Crystal, System, Functional, Mean radial displacement of the defect's first coordination shell (positive outward) [angstrom], Largest host-atom relaxation distance [angstrom]
WC-type NNb, "neutral vacant Nb site (Va_Nb), under -0.5% of biaxial strain in the (0001) plane, 36-atom cell", DFT (PBE), 0.110, 0.158